Computed values

Task: estimate the r2SCAN result for ScAlCO (space group R-3m).
Answer: pressure coefficient of the highest-frequency mode 5.6 cm-1/GPa, γi of the highest-frequency mode 1.37, smallest Gruneisen parameter of phonon modes at 50 cm-1 and above 0.7 and K 185 GPa

Task: estimate the r2SCAN + spin-orbit coupling result for holes in Bi3SeS3 (space group #11) (remark: The undoped crystal's own electrons and holes change the coefficient by 10 μV/K or more up to 10²¹ per cm³ at 300 K, up to 10²¹ at 600 K and up to 10²¹ at 900 K, and the second set's often at heavier doping and lower temperature too. Those values, of which some even have their sign reversed, hang on the overlap, and on giving electrons and holes the same relaxation time. r2SCAN can close a real gap. HSE06 gives these bands no gap).
Answer: thermoelectric power at 300 K and a carrier density of 1e+18 cm⁻³ -3 μV K⁻¹, thermoelectric power at 300 K and a carrier density of 1e+19 cm⁻³ -3 μV K⁻¹, thermoelectric power at 300 K and a carrier density of 1e+20 cm⁻³ -3 μV K⁻¹ and thermoelectric power at 300 K and a carrier density of 1e+21 cm⁻³ -9 μV K⁻¹

Q: What does r2SCAN give for SrGeF (space group #166) (temp. 600 K)?
A: The phononic part of the thermal conductivity is 3.2 W/m·K, the lattice thermal conductivity κl in the absence of isotopic disorder is 3.3 W/m·K, the κL at 100 nm grain size is 2.6 W/m·K, the lattice thermal diffusivity (D_lat) is 1.7 mm²/s, the volumetric heat capacity at constant volume is 1.95 MJ/(m³ K) and the specific-heat-weighted anharmonic phonon linewidth in percent of frequency is 5.0.

Q: What does r2SCAN give for Na3MoO4Cl (space group #129)?
A: The average vibrational frequency of the sodium atoms is 180 cm⁻¹, the average vibrational frequency of the molybdenum atoms is 289 cm⁻¹, the average vibrational frequency of the oxygen atoms is 418 cm⁻¹ and the average vibrational frequency of the chlorine atoms is 156 cm⁻¹.

Q: What does PBEsol + spin-orbit coupling give for Sr2NiCuSb2 (space group #187)?
A: The room-temperature resistivity is 25.0 μΩ-cm.

Q: What does r2SCAN+rVV10 give for Rb6O2Se (space group #157) (temp. 300 K)?
A: The lattice thermal conductivity κL of an individual 100 nm crystallite along the a axis is 0.74 W/m·K, the lattice thermal conductivity along the b axis within a single 100 nm grain is 0.74 W/m·K and the phonon thermal conductivity in the c direction inside one 100 nm grain is 0.36 W/m·K.

Q: What does r2SCAN give for BaGa2GeS6 (space group #1)?
A: The maximum polar-mode LO frequency ωLO is 419 cm⁻¹.

Task: estimate the r2SCAN+rVV10 result for CaSnSe3 (space group #148) (temp. 600 K).
Answer: phononic part of the thermal conductivity 1.3 W/m·K, lattice thermal conductivity κl in the absence of isotopic disorder 1.3 W/m·K, κL at 100 nm grain size 1.0 W/m·K, lattice thermal diffusivity (D_lat) 0.84 mm²/s, volumetric heat capacity at constant volume 1.50 MJ/(m³ K) and specific-heat-weighted anharmonic phonon linewidth in percent of frequency 5.3

Q: What does r2SCAN + spin-orbit coupling give for electrons in C14H28N2O12Zn (space group P-1) (remark: The electrons are so heavy that they may hop rather than move in bands, which the calculation assumes)?
A: The thermoelectric power at 900 K and a carrier density of 1e+18 cm⁻³ is -711 μV K⁻¹, the thermoelectric power at 900 K and a carrier density of 1e+19 cm⁻³ is -513 μV K⁻¹, the thermoelectric power at 900 K and a carrier density of 1e+20 cm⁻³ is -313 μV K⁻¹ and the thermoelectric power at 900 K and a carrier density of 1e+21 cm⁻³ is -93 μV K⁻¹.

Q: What does HSE06 + spin-orbit coupling give for electrons as charge carriers in Y2SnTe4 (space group #12)?
A: The thermoelectric power at 600 K and a carrier density of 1e+18 cm⁻³ is -590 μV K⁻¹, the thermoelectric power at 600 K and a carrier density of 1e+19 cm⁻³ is -394 μV K⁻¹, the thermoelectric power at 600 K and a carrier density of 1e+20 cm⁻³ is -207 μV K⁻¹ and the thermoelectric power at 600 K and a carrier density of 1e+21 cm⁻³ is -57 μV K⁻¹.

Task: estimate the r2SCAN + spin-orbit coupling result for YScO2Te (space group P21/m).
Answer: undoped electrical conductivity over relaxation time at 900 K 0.00068 ×10¹⁸ per Ω m s

Q: What does r2SCAN give for ZrOSe (space group #198)?
A: The strongest IR peak position is 452 cm⁻¹, the absolute infrared intensity of the most intense band is 1986 km/mol, the total intensity of the IR-active modes is 3072 km/mol and the maximum polar-mode LO frequency ωLO is 571 cm⁻¹.